DFT results

* hexagonal Nb4C2SiGe in P-6m2, no. 187, (11-20) facet, thickness t = 8.0 Å: r2SCAN+D3(BJ) workfunction 3.96 eV
* tetragonal ScFe4Si2 in P42/mnm, no. 136, (001) facet, thickness t = 3.7 Å: r2SCAN meta-GGA (remark: doubtful) workfunction 4.77 eV
* tetragonal SrCaNb2O6 in I-42m, no. 121, (100) facet, thickness t = 5.6 Å: HSE12s workfunction 2.78 eV
* Zr4AuAg in P4/mmm, (110) surface, 9.2 Å film: SG4 workfunction 3.65 eV